DFT results

Formula  System  Method  Remark  Maxwellian electron-impact ionization rate coefficient at Te = 2 eV [m³/s]  Maxwellian electron-impact ionization rate coefficient at Te = 3 eV [m³/s]  Maxwellian electron-impact ionization rate coefficient at Te = 5 eV [m³/s]  Maxwellian electron-impact ionization rate coefficient at Te = 10 eV [m³/s]
gaseous Nb(NtBu)Br  name: bromo(tert-butylimido)niobium  binary-encounter-Bethe (BEB) theory on Hartree-Fock orbitals with an ωB97M-V threshold  not checked against measurements; Hartree-Fock's electronic state may differ from DFT's  1e-15  6.3e-15  3.5e-14  1.6e-13
gaseous Si(CF3)Cl  name: chloro(trifluoromethyl)silicon  binary-encounter-Bethe (BEB) theory on Hartree-Fock orbitals with an ωB97M-V threshold  not checked against measurements  1.7e-16  1.4e-15  9.8e-15  5.6e-14
gaseous TiO  name: titanium monoxide  binary-encounter-Bethe (BEB) theory on Hartree-Fock orbitals with an ωB97M-V threshold  not checked against measurements; Hartree-Fock's electronic state may differ from DFT's  9.4e-16  4.1e-15  1.6e-14  5.7e-14
gaseous AcOEt  name: ethyl acetate  binary-encounter-Bethe (BEB) theory on Hartree-Fock orbitals with an ωB97M-V threshold  not checked against measurements  1.2e-16  1.2e-15  1e-14  6.6e-14
gaseous Sn(hmds)2  name: bis(bis(trimethylsilyl)amido)tin  binary-encounter-Bethe (BEB) theory on Hartree-Fock orbitals with an ωB97M-V threshold  not checked against measurements  1.3e-15  1e-14  6.8e-14  3.7e-13
gaseous TaCl2(OMe)  name: dichloro(methoxo)tantalum  binary-encounter-Bethe (BEB) theory on Hartree-Fock orbitals with an ωB97M-V threshold  not checked against measurements; Hartree-Fock's electronic state may differ from DFT's; spin-contaminated  9.4e-16  5e-15  2.5e-14  1.1e-13
gaseous CoMe(CO)2  name: dicarbonyl(methyl)cobalt  binary-encounter-Bethe (BEB) theory on Hartree-Fock orbitals with an ωB97M-V threshold  not checked against measurements; its ionization threshold is unsure; Hartree-Fock's electronic state may differ from DFT's  2.8e-16  1.9e-15  1.2e-14  6.3e-14
gaseous GaCpMe  name: (cyclopentadienyl)(methyl)gallium  binary-encounter-Bethe (BEB) theory on Hartree-Fock orbitals with an ωB97M-V threshold  not checked against measurements  1.2e-15  6.3e-15  3.1e-14  1.3e-13
gaseous AsCl2(NEtMe)  name: dichloro(ethylmethylamino)arsine  binary-encounter-Bethe (BEB) theory on Hartree-Fock orbitals with an ωB97M-V threshold  not checked against measurements  4.2e-16  3.5e-15  2.4e-14  1.3e-13
gaseous C4H2  name: butadiyne  binary-encounter-Bethe (BEB) theory on Hartree-Fock orbitals with an ωB97M-V threshold  not checked against measurements  2.5e-16  2e-15  1.2e-14  5.8e-14
gaseous AlEt2  name: diethylaluminium  binary-encounter-Bethe (BEB) theory on Hartree-Fock orbitals with an ωB97M-V threshold  not checked against measurements  1.1e-15  5.6e-15  2.7e-14  1.2e-13
gaseous N2F2  name: difluorodiazene  binary-encounter-Bethe (BEB) theory on Hartree-Fock orbitals with an ωB97M-V threshold  not checked against measurements  1.4e-17  2.1e-16  2.3e-15  1.8e-14
gaseous OsO3  name: osmium trioxide  binary-encounter-Bethe (BEB) theory on Hartree-Fock orbitals with an ωB97M-V threshold  not checked against measurements; Hartree-Fock's electronic state may differ from DFT's  4.9e-17  5.9e-16  5.4e-15  3.7e-14
gaseous ScHEt2  name: diethylhydridoscandium  binary-encounter-Bethe (BEB) theory on Hartree-Fock orbitals with an ωB97M-V threshold  not checked against measurements; Hartree-Fock's electronic state may differ from DFT's  6.6e-16  4.4e-15  2.5e-14  1.2e-13
gaseous YFCl2  name: dichlorofluoroyttrium  binary-encounter-Bethe (BEB) theory on Hartree-Fock orbitals with an ωB97M-V threshold  not checked against measurements; Hartree-Fock's electronic state may differ from DFT's  1.6e-16  1.7e-15  1.3e-14  7.2e-14
gaseous OAc  name: the neutral radical of the acetato ligand  binary-encounter-Bethe (BEB) theory on Hartree-Fock orbitals with an ωB97M-V threshold  not checked against measurements  4.5e-17  5.2e-16  4.7e-15  3.2e-14